{"compound": "gaseous ZnMe(NSi2H6)", "system": "name: (disilylamido)(methyl)zinc", "method": "binary-encounter-Bethe (BEB) theory on G0W0 levels//ωB97X-D3(BJ)", "remark": "not checked against measurements", "total electron-impact ionization cross section at 70 eV [Å²]": 16.3, "total electron-impact ionization cross section at 100 eV [Å²]": 15.9, "total electron-impact ionization cross section at 200 eV [Å²]": 12.8, "total electron-impact ionization cross section at 500 eV [Å²]": 7.79, "total electron-impact ionization cross section at 1000 eV [Å²]": 4.84}
{"compound": "single W atom adsorbed on a pseudomorphic Pd bilayer on Ru(0001)", "method": "RPBE", "remark": "the same calculation in r2SCAN+rVV10 missed its lab check on metal adatoms; the added element's arrangement is assumed", "energy change on adsorbing an isolated atom on the surface (negative if bound) [eV]": -4.280}
{"compound": "•As≡Ga3 center near the interface of HfO2 on GaAs(110)", "system": "1.2 Å into the GaAs from interface 2, the lower (110) face of GaAs against HfO2, total charge 0, reaction: As• + NH3 → As-NH2 + H", "method": "RPBE", "remark": "one path at one site in one model; the released atom ends up bonded, not free; more than one step, with one saddle converged; not checked against measurements", "E_a (forward) [eV]": 2.05}
{"compound": "Ti(CH3)Cl3 + AlI3 → Ti(CH3)Cl2I + AlClI2 (gas-phase ligand exchange)", "method": "CCSD(T)//ωB97X-D3(BJ)", "remark": "not checked against measurements", "ΔH of reaction at 298 K [kJ mol⁻¹]": -0.4}
{"compound": "amorphous Ga-Zn-O with Ga:Zn = 1:1", "system": "Zn atom (neighbours O at 1.91, 1.95 and 2.04 Å; H at 1.60 Å; nearest metal Zn at 2.69 Å; 1.6 Å from the defect) at interstitial H (charge -1; as H on metal; nearest metals Zn at 1.6 Å, Zn at 1.7 Å, Ga at 2.8 Å, Ga at 3.3 Å and Zn at 3.4 Å)", "method": "HSE06 ΔSCF on r2SCAN geometries", "remark": "not checked against measurements; a learned potential made the glass; usually not the lowest form at this charge; includes a lasting rearrangement of the glass; without the cell's charged background, about 0.2 eV higher per unit of positive charge", "Zn 2p chemical shift in binding energy, referenced to the average of all Zn sites in the defect-free film [eV]": 0.05}
{"compound": "gallium monoarsenide (GaAs)", "system": "tin incorporated on the arsenic sublattice (Sn_{As}), net spin 1 μB at charge 0 and 0 μB at charge -1", "method": "HISS + one-dimensional multiphonon theory with HSE06 coupling", "remark": "from an extrapolated curve; near or past the s-wave limit, so it only shows fast capture; such values missed their lab check badly, and real capture can be far faster", "σ_p (direct multiphonon, 300 K, q = -1) [cm²]": 2e-13}
{"compound": "NH2/NH-terminated β-Si3N4(0001) (6.0 NH2 nm⁻², 6.0 NH nm⁻²)", "system": "band of the less bonded N-H stretch of hydrogen-bonded NH2 bonded to Hf and Si (one mode per cell) at the reacting site before the step N-HfCl3* + N2H4 → N-HfCl2(NHNH2)* + HCl (earlier: HfCl4 binds at N-H and loses Cl as HCl), 1.5 nm² cell", "method": "r2SCAN+rVV10", "remark": "not checked against measurements", "out-of-plane IR intensity per cell [km/mol]": 0.0}
{"compound": "α-quartz silicon(IV) oxide", "system": "carbon–sodium complex (C_{O}–Na_{i}), charge 0, spin 1/2, about C1 symmetry, nucleus: Na with 4 O at 2.07 to 2.34 Å, part of the defect, 4.84 Å from the atom with the most spin", "method": "DD-PBE0 on HSE06 geometries", "remark": "the isotropic part lacks core polarization", "isotropic ²³Na HFCC [MHz]": -0.16, "²³Na axial hyperfine parameter b (with A∥ = a + 2b) [MHz]": 0.16}
{"compound": "alpha-Al2O3", "space_group": "R-3c", "system": "Be on Al's site, charge 0, C1 but nearly C3 symmetry, local vibrational mode: the only one", "method": "r2SCAN meta-GGA", "remark": "its lab check passed, but had no case like this; a nearby empty level may soften the modes too much; may lie within the host's longitudinal optical band", "harmonic frequency [cm⁻¹]": 899, "ω_harm (¹⁶O→¹⁸O, one O at 1.59 Å from defect Be) [cm⁻¹]": 893}
{"compound": "N2H4 on the (211) surface of rhodium precovered with 5.6 chlorine atoms per nm²", "system": "1.07 nm² cell", "method": "r2SCAN+rVV10//rev-vdW-DF2", "remark": "the same calculation in rev-vdW-DF2 missed its lab check on clean surfaces; the slab's lower magnetic state isn't used", "binding energy to the surface (negative if bound) [eV]": -2.02, "change in adsorbate binding energy from the clean surface (positive = weakened, negative = strengthened) [eV]": -0.05}
{"compound": "HBr adsorbed on AlN(0001), F-terminated at θ = 3/4 with respect to top Al", "system": "coverage 1.00 per nm², reacted: split into Br (on Al) and H (on F), 1 Br-H bond opened", "method": "rev-vdW-DF2//r2SCAN+rVV10", "remark": "not checked against measurements; the slab has an unscreened polarization field; other products may be lower", "reactive adsorption energy from the gas (negative if exothermic) [eV]": -1.11}
{"compound": "amorphous In-Zn-O with In:Zn = 1:2", "system": "O atom (neighbours Zn at 1.92 Å (which has 4 O), Zn at 1.94 Å (4 O), In at 2.09 Å (5 O), Zn at 2.10 Å (5 O)), defect-free, quenched sample 4, 1 eV broadening, energy scale calibrated to ZnO's measured peak", "method": "LAK with a full core hole on r2SCAN geometries", "remark": "such values missed their lab check; a learned potential made the glass", "O K-edge absorption threshold (taken at a cross-section of 0.25 Mb) [eV]": 532.12, "E_centroid (O K-edge XAS, 528–548 eV) [eV]": 538.75, "O K-edge XAS peak position (1st of 3 peaks) [eV]": 534.5, "O K-edge photoabsorption peak location (no. 2 of 3) [eV]": 540.7, "O K-edge XANES peak position (peak 3 of 3) [eV]": 546.8}
{"compound": "3C-SiC (F-43m) with V on 3.12% of the Si sites (1.5×10²¹ cm⁻³)", "system": "periodic array of neutral dopants, at the undoped r2SCAN lattice, site symmetry -42m, no spin-orbit coupling", "method": "HSE06 on r2SCAN geometries", "remark": "not checked against measurements; another form is close in energy, and other methods may prefer it; one dopant per cell can't show mixed charge states", "host-band free-carrier density normalised to the dopant density": 0.00}
{"compound": "Ir(111), with a quarter layer of O in fcc hollows (2×2)", "system": "N atom (bonded to 2 C and Si) of intact adsorbed SiH3(NEt2), coverage 0.98 per nm²", "method": "r2SCAN ΔSCF on r2SCAN+rVV10 geometries", "remark": "not checked against measurements; at best metastable, as a reacted form is lower", "core-level N 1s binding-energy shift (relative to N bonded to 2 C and Si in gaseous SiH3(NEt2), after adding the adsorbate-free surface's work function) [eV]": -0.08, "initial-state part of the N 1s shift (relative to N bonded to 2 C and Si in gaseous SiH3(NEt2), after adding the adsorbate-free surface's work function) [eV]": 2.33, "final-state (screening) part of the N 1s shift (relative to N bonded to 2 C and Si in gaseous SiH3(NEt2), after adding the adsorbate-free surface's work function) [eV]": -2.41}
{"compound": "free pair of neutral lutetium and rhenium atoms", "system": "lowest electronic state found, positive if the Re end is positive", "method": "scalar-relativistic r2SCAN", "dipole moment at a separation of 0.4 Å [D]": -2.96, "dipole moment at a separation of 0.45 Å [D]": 1.88, "dipole moment at a separation of 0.5 Å [D]": -0.70, "dipole moment at a separation of 0.6 Å [D]": 0.93, "dipole moment at a separation of 0.7 Å [D]": 0.65, "dipole moment at a separation of 0.8 Å [D]": 0.28}
{"compound": "amorphous In-Zn-O with In:Zn = 2:1", "system": "Zn atom (with a share of the trapped electrons; neighbours O at 1.92, 2.00 and 2.02 Å; nearest metal Zn at 2.41 Å; 1.82 Å from the defect) at an O vacancy with one H 3.7 Å away (charge -1; as H on metal; the missing O was bonded to 1 In and 2 Zn; the metals nearest to the vacant site are Zn at 1.7 Å, In at 1.8 Å, Zn at 1.8 Å, Zn at 3.0 Å and In at 3.4 Å)", "method": "LAK ΔSCF on r2SCAN geometries", "remark": "not checked against measurements; a learned potential made the glass; it may ionize in a larger cell; metals trap two of the electrons, and in HSE06 such forms are almost never as stable as charge +1; without the cell's charged background, about 0.2 eV higher per unit of positive charge", "Zn 2p chemical shift in binding energy, referenced to the average of all Zn sites in the defect-free film [eV]": -0.51}